Calculations on the neutral B interstitial in tetragonal SrMg8Ir4 in I4/mmm (52-atom supercell, elemental reference states) with MACE-MPA-0 (machine-learned potential) (remark: doubtful: the cells may differ in a second way, such as a distortion that only some of them made, so their differences needn't come from the stated change) yield an E_f of 0.04 eV.
Calculations on the neutral O vacancy in trigonal SrMnAsO6 in P312 (27-atom supercell, elemental reference states) with PBEsol yield an E_f of 0.69 eV.
With HSE06, we obtain for the neutral Al vacancy (next to 2 Ag, 4 Al and 6 Ti) in monoclinic Ti3AgAl4 in P2/m (32-atom supercell, elemental reference states) (remark: doubtful: it includes the strain energy of another functional's geometry) an E_f of 2.63 eV.
Calculations on the neutral La vacancy (next to 1 As, 3 S and 2 Sn) in monoclinic La4SnAsS2 in P2/m (32-atom supercell, elemental reference states) with r²SCAN+SOC yield an E_f of 4.00 eV.
Calculations on the neutral Se vacancy (site 4 of 4) in monoclinic BaGe3Se4 in Pm (32-atom supercell, elemental reference states) with HSE06 yield an E_f of 2.47 eV.
Calculations on the neutral La self-interstitial in cubic LaPd7 in Fm-3m (32-atom cell, Pd-rich growth conditions) with r²SCAN+SOC (remark: doubtful: it includes the strain energy of another functional's geometry) yield an E_f of 5.49 eV.
Calculations on the neutral Zn vacancy (site 1 of 2) in rhombohedral CuZn2GaSe4 in R3m (32-atom supercell, elemental reference states) with PBEsol yield an E_f of 1.70 eV.
Calculations on the neutral Pd vacancy in orthorhombic KPdH in Cmcm (36-atom supercell, elemental reference states) with LDA (remark: doubtful: it includes the strain energy of another functional's geometry) yield an E_f of 0.43 eV.